With r2SCAN with semicore states, we obtain for an O atom (bonded to 4 Zn at 1.92 to 2.18 Å) in amorphous Ga-Zn-O with Ga:Zn = 1:5 (non-defective cell, melt-quench realization 2) (remark: such values missed their lab check; a learned potential made the glass) a ¹⁷O QCC (C_Q) of -1.80 MHz.

Calculations on an O atom (bonded to 1 Ga and 3 Zn; 3.76 Å from the defect) at interstitial H (charge +1; as a hydroxyl; nearest metals Zn at 2.3 Å, Zn at 2.4 Å, Zn at 2.8 Å, In at 2.9 Å and Zn at 2.9 Å) in non-crystalline In–Ga–Zn oxide with [In]:[Ga]:[Zn] = 4:2:3 with r2SCAN (remark: such values missed their lab check; a learned potential made the glass) yield a ¹⁷O QCC (C_Q) of 3.94 MHz and an EFG tensor asymmetry of 0.49.

Calculations on the elementary step CH3NCH* → CH3N* + CH* on θ-CuAl2(001) with Al termination with harmonic transition-state theory on rev-vdW-DF2 (remark: this method missed its lab check on barriers) yield a log₁₀ of the forward rate constant kf (s⁻¹) at 200 °C of 2.0, a log₁₀ of the forward rate constant kf (s⁻¹) at 300 °C of 3.9, a log₁₀ of the forward rate constant kf (s⁻¹) at 400 °C of 5.3 and a log10 of the reverse rate constant in s⁻¹ at 300 °C, per site at unit coverages of -6.5.

Calculations on a free-standing (001) slab of monoclinic (P21/c) HfO2 with 6 cation layers (pristine surfaces, ε_biaxial = +1.5%) with r2SCAN+rVV10 (remark: not checked against measurements) yield a mean bond length in cation plane 1 from each surface, averaged over both sides of 2.061 Å, a mean bond length in cation plane 2 from each surface, averaged over both sides of 2.124 Å and a mean bond length in cation plane 3 from each surface, averaged over both sides of 2.133 Å.

With RPBE on r2SCAN+rVV10 geometries, we obtain for W/1H-WSe2 free-standing monolayer with a four-Se vacancy cluster made of two adjacent empty columns (one W atom) (remark: the same calculation in r2SCAN+rVV10 missed its lab check) a binding strength at the deepest site, measured from the isolated atom (positive if bound) of 5.38 eV, a saddle-point energy for permeation relative to the free atom of -4.12 eV, a lowest-energy-site energy with respect to an adatom on the pristine monolayer of -4.79 eV and a transition-state energy for passing through the sheet, relative to an adatom on the pristine sheet of -3.54 eV.

Calculations on the Si(GeH3)(SiH3)2-H + HO2⁻ reaction (Si-H oxidation in water, cluster model of SiGe) (stepwise oxidative pathway, 1 M etchant, 3 added explicit waters) with PBE0-D3(BJ)/SMD//B3LYP-D4 (remark: this method missed its lab check) yield an overall free-energy barrier ΔG‡ (25 °C, largest climb from the reactants or any earlier minimum) of 79.2 kJ/mol and a log10 of the reaction rate per bond in 1/s from the Eyring equation at 25 °C with 1 M etchant of -1.1.

Calculations on Ga on Si's site in α-quartz SiO2 [P3221] (charge +1, spin 1, about C1 symmetry, nucleus: O with 2 Si at 1.60 to 1.64 Å, 2.48 Å from the atom with the most spin) with HSE06 (remark: HSE06, which gave the structure, may spread the hole too far) yield a smallest-magnitude principal value of the ¹⁷O hyperfine tensor of 1.08 MHz, a ¹⁷O A-tensor eigenvalue of intermediate magnitude of 1.16 MHz, a ¹⁷O A-tensor eigenvalue of largest magnitude of -28.7 MHz and a core-polarization contribution to the ¹⁷O isotropic hyperfine coupling constant of 8.18 MHz.

Calculations on the (310) facet of tungsten silicide (C11b structure, unreconstructed, vicinal to (110)) with PBEsol (remark: not checked against measurements) yield a workfunction of 4.72 eV.

With r2SCAN+rVV10, we obtain for the reaction Hf-N + NH3 → Hf-NH2 + H-N of one molecule with one Hf-N bond in a-Hf2Si2O5N2 (for a representative 2 Å Hf–N bond, attacked Hf coordinated by 5 O and 1 N, leaving N by 2 Si and 1 Hf at 100° and 139° to the bond) (remark: barely checked against measurements; a learned potential made the glass; other bonds change too; probably about 0.2 eV too low, to judge by coupled cluster on molecules; the search is unsure in glasses with a metal; includes the molecule's move from another atom, where it may react more easily; the attacked bond doesn't fully break; a higher saddle may lie on the way) an activation barrier ΔE‡ referenced to the molecule's most stable precursor state at the bond of 1.41 eV.

Calculations on a V_O complex with 2 N replacing 2 neighboring O, near the a-HfO2/a-In2O3 interface (5.4 Å deep in a-HfO2, measured from interface 1) with HSE06 (remark: one site in one model) yield a net spin magnetic moment in charge state 0 of 0.00 μ_B.

With LDA, we obtain for a 5-layer stack of BN in Ab Bc Ca Bc Cb stacking (sites lettered from the bottom, anions in capitals) (remark: not checked against measurements; the LDA lacks long-range dispersion) an interlayer binding energy per van der Waals gap of 10.22 meV Å⁻².

With LAK ΔSCF on r2SCAN geometries, we obtain for a Zn atom (neighbours O at 1.97, 2.01 and 2.03 Å; H at 1.61 Å; nearest metal Ga at 3.05 Å; 1.61 Å from the defect) at an O vacancy holding two H (charge +2; as one H on metal and a hydroxyl; the missing O was bonded to 2 In, 1 Ga and 1 Zn; nearest metals Zn at 1.9 Å, In at 2.2 Å, Ga at 2.4 Å, In at 2.6 Å and Zn at 3.2 Å) in non-crystalline In–Ga–Zn oxide with [In]:[Ga]:[Zn] = 2:1:2 (remark: not checked against measurements; a learned potential made the glass; without the cell's charged background, about 0.2 eV higher per unit of positive charge) a Zn 2p binding energy relative to the average for zinc in the defect-free film of 0.46 eV.

With r2SCAN-D4//ωB97X-D3(BJ), we obtain for the reaction InH(OH)(g) + e⁻ → In(OH)⁺(g) + H(g) + 2e⁻ (remark: not checked against measurements) a thermodynamic energy threshold E_thr at 0 K of 9.97 eV.

With rev-vdW-DF2 on r2SCAN+rVV10 geometries, we obtain for one Li atom on a free-standing octahedral (1T) TiS2 monolayer missing one S atom from its upper face (remark: not checked against measurements) a permeation barrier through the sheet from the upper side, relative to the adsorption site where the atom lands of 2.10 eV and a penetration barrier from below, relative to the landing site of 2.06 eV.

Calculations on the reaction Ni(iPr-amd)* → Ni(CH3CH(CH3)NC(CH2)NCH(CH3)CH3)* + H* on Ni/Si-terminated NiSi(111) (iPr-amd: N,N'-diisopropylacetamidinate) with optB88-vdW//rev-vdW-DF2 (remark: this method puts whole depositions too far uphill) yield a reaction energy relative to isolated adsorbed species, without coadsorbate interactions of 0.09 eV.

Calculations on a Zn atom (bonded to 3 O; 2.54 Å from the defect) at interstitial H (charge -1; as a hydroxyl; nearest metals Zn at 2.4 Å, In at 2.5 Å, Zn at 2.5 Å, Zn at 2.9 Å and Ga at 3.1 Å) in reduced-density amorphous InGaZnO4 (ρ = 4.75 g cm⁻³) with r2SCAN (remark: such values missed their lab check; a learned potential made the glass; metals trap two of the electrons, and in HSE06 such forms are almost never as stable as charge +1) yield a ⁶⁷Zn NMR quadrupolar coupling parameter C_Q of -49.5 MHz and an EFG tensor asymmetry of 0.71.

Calculations on an interstitial N2 molecule in amorphous In-Ga-Zn oxide (In:Ga:Zn = 1:2:1) (at a site beside a void where it rests at charge 0 as an N2 molecule, with N bonded to In at 2.53 Å, and N bonded to In at 2.50 Å, Fermi level at the conduction band minimum, against N2 gas) with r2SCAN (remark: a learned potential made the glass; not checked against measurements; without dispersion; one site in one model) yield a defect formation energy, q = 0 of 0.61 eV.

With RPBE + transition-state theory with r2SCAN vibrations, we obtain for HfAl [Cmcm] (0.2 at% Hf above stoichiometry) (remark: the same calculation in r2SCAN missed its lab check on diffusion in compounds; a lower path may exist) an Ea(Df.u., ∥ a, 300 °C) for net transport of whole formula units, non-tracer of 3.00 eV, a common logarithm of the a-axis net-transport diffusivity (not the tracer value) of whole formula units in cm²/s at 100 °C of -43.0, a common logarithm of the a-axis net-transport diffusivity (not the tracer value) of whole formula units in cm²/s at 300 °C of -28.8 and a common logarithm of the a-axis net-transport diffusivity (not the tracer value) of whole formula units in cm²/s at 400 °C of -24.9.

Calculations on a free-standing (110) slab of polar orthorhombic (Pca21) Hf0.5Zr0.5O2 with 8 cation layers (polarization along the c axis, alternating Hf/Zr layers, coverage of 3 HF per 37 Å² on each surface) with one-shot HSE06 on r2SCAN+rVV10 orbitals and geometries (remark: this method missed its lab check; sensitive to the arrangement of H; the k-mesh can miss a band edge) yield an ionization energy from the bulk VBM averaged over both surfaces of 8.66 eV.

Calculations on the reaction RuO4 → RuO3* + O* at a full inhibitor layer of trichloro(propyl)silane (bound by Si(nPr)Cl3 → SiC3H7Cl2* + Cl*; 1.7 per nm²) on bare TiN(100) (1.78 nm² cell, gas at 10 Pa) with transition-state theory on optB88-vdW//r2SCAN+rVV10 (remark: not checked against measurements; its electronic state is in doubt; with estimated vibrations) yield an Arrhenius activation energy referenced to the adsorbed state at 250 °C of 1.62 eV, a log10 of the surface reaction rate constant relative to the adsorbed state, k in s⁻¹, T = 250 °C of -2.4 and a log10 of the forward rate per site in s⁻¹ at 250 °C, ignoring the reverse reaction of -2.4.

With HSE06, we obtain for a Ge–O defect pair (Ge_Ga–O_i) in monoclinic gallia (lowest-energy configuration for each charge state) (remark: its two charges lie on unlike sites or axes; not checked against measurements) a thermodynamic transition level ε(+1/-1) relative to the valence band maximum at a hydrostatic volumetric strain of -1.5% of 2.709 eV, a thermodynamic transition level ε(+1/-1) relative to the valence band maximum at a hydrostatic volumetric strain of +1.5% of 2.647 eV, a Fermi level above EV at which the stable charge state changes between +1 and -1, with +2% biaxial strain in the (001) plane of 2.527 eV, a (+1/-1) charge transition level above the VBM at -1% strain under uniaxial stress along [100] of 2.693 eV and a (+1/-1) charge transition level above the VBM at +1% strain under uniaxial stress along [100] of 2.664 eV.

With PBEsol, we obtain for CaZn2Al2 [I4/mmm] (DFT-r2SCAN optimised crystal structure) a ⟨vF⟩ of 9.27 ×10⁵ m/s.

With HSE06, we obtain for an Os-for-Al substitution in sapphire (aluminium oxide) (net spin moment: 1 μB for charge -4, 2 μB for charge -5, metastable defect configuration for charge -4) (remark: one charge is never the lowest (negative U); the same atoms are lower as another defect; a lower electronic state was found; an unsure charge correction; such values missed their lab check) a luminescence band width at 0 K for capture of a hole by the defect with charge -5 of 0.61 eV.

Calculations on gaseous TaEtCl2 (name: dichloro(ethyl)tantalum) with ωB97M-V//ωB97X-D3(BJ) (remark: not checked against measurements; a ground state's spin is unsure) yield a vertical IP of 7.38 eV, an adiabatic ionization energy (rearranged cation) of 6.66 eV, a vertical electron affinity EA_v of 0.98 eV, an electron affinity E(optimized neutral) − E(optimized anion) of 1.12 eV and a vertical detachment energy of the anion of 1.30 eV.

Calculations on Fe adatom on free-standing N-doped monovacancy graphene, with the 3 atoms around the C vacancy replaced by N (at the saddle point for penetration through the sheet) with r2SCAN+rVV10 yield a normal distance to the central plane of the 2D layer of 0.00 Å, a QTAIM charge of Fe of 1.18 e, a Hirshfeld atomic spin moment, Fe of 2.97 μ_B, a total spin moment of the cell of 3 μ_B, a nearest-neighbour Fe–N distance of 1.75 Å and a sheet distortion energy (E_dist) of 1.74 eV.

With transition-state theory on optB88-vdW//r2SCAN+rVV10, we obtain for B2H6 adsorbed on Si(100)-(2×1), with one Cl on each dimer atom (1.18 nm² cell, gas at 10 Pa) (remark: not checked against measurements) a log10 of the equilibrium fractional coverage by the intact molecule at 250 °C, ignoring reactions of -8.1.

With HSE06-D3(BJ)//r2SCAN+rVV10, we obtain for the etch step ClF3(g) → ClF2 (on 2 Ni) + F (on 1 Ni) (ClF3 breaking its Cl-F bond) on clean NiO(100) slab (1.38 nm² slab cell) (remark: not checked against measurements; no Hubbard U) a product energy with respect to the separated reactants of -1.71 eV.

With PBEsol, we obtain for Yb-substituted m-phase ZrO2 (P21/c) with an Yb cation fraction of 12.5% and a compensating O-vacancy fraction of 3.12% (stress-free, Zr28Yb4O62 SQS supercell, one configuration) (remark: not checked against measurements) a mean optical dielectric constant of 5.11.

With r2SCAN, we obtain for an In atom (bonded to 5 O; to 6 O without the defect; 2.82 Å from the defect) at an O vacancy (charge 0; the missing O was bonded to 1 In, 2 Ga and 1 Zn; nearest metals Ga at 1.6 Å, Ga at 1.7 Å, Zn at 1.8 Å, In at 2.8 Å and Ga at 3.2 Å) in amorphous In-Ga-Zn oxide (In:Ga:Zn = 1:3:6) (remark: not checked against measurements; a learned potential made the glass; with the core hole its sign may differ) an initial-state In 1s core-level shift (CLS) from the mean In binding energy in the defect-free film of 0.30 eV and an In 1s BE shift (initial state only, same atom, defective minus pristine) of 0.09 eV.

With r2SCAN-D4//ωB97X-D3(BJ), we obtain for the gas-phase reaction of Ir(CH2CHCH2)(CO)2 with H2 giving the oxidative-addition product IrH2(CH2CHCH2)(CO)2 (remark: the same calculation in ωB97M-V missed its lab check on activation energies; DFT didn't confirm the whole path) a 298 K enthalpy of the transition structure for elementary step 1 of 2 on the singlet PES relative to infinitely separated reactants of 17.1 kJ/mol.

Calculations on aqueous [CuF(OH)(H2O)3] (square pyramidal, doublet) with B3LYP-D4/C-PCM with no outer waters yield a maximum harmonic vibrational wavenumber of 3840 cm^-1.

Calculations on the alpha-PbO2-type polymorph of TiO2 with 1 bismuth and 1 tantalum co-substituted for titanium in every 8 formula units (space group P1, fully optimized lattice, most stable atomic arrangement found) with HSE06 on r2SCAN+rVV10 geometries (remark: not checked against measurements; the α-PbO2-type cell is partly reconstructed; the α-PbO2-type cell's phonons weren't tested) yield a computed band-gap energy of 3.35 eV.